DFT results

When the reaction N-H* + SiCl4 → N-SiCl3* + HCl (first ligand exchange) on SiO2(101) (α-cristobalite, 4.9 NH2/nm²) (1.63 nm² cell) is calculated with HSE06-D3(BJ)//r2SCAN+rVV10 with a ωB97M-V cluster correction (remark: r2SCAN+rVV10 missed its lab check on barriers; the surface is metastable, as it has a lower form), the activation barrier (largest energy increase from a minimum to a saddle) is 0.31 eV, the TS energy relative to isolated reactants is -0.17 eV and the backward barrier, taken as the largest minimum-to-saddle rise is 0.24 eV.